DFT results

crystal  symmetry  theory  transverse speed of sound in a polycrystal [km/s]  elastic Debye temperature [K]
Mg4Pt3AuAlGa  P1  PET-OMat-S (machine-learned potential)  1.936  246.3
CaCdZn2S4  Amm2  DFT-PBEsol  1.769  210.1
In2TaAsO8  Cmmm  DFT-PBEsol  3.367  494.0
KRb3AuICl2  Pm  MACE-MPA-0 (machine-learned potential)  1.357  131.1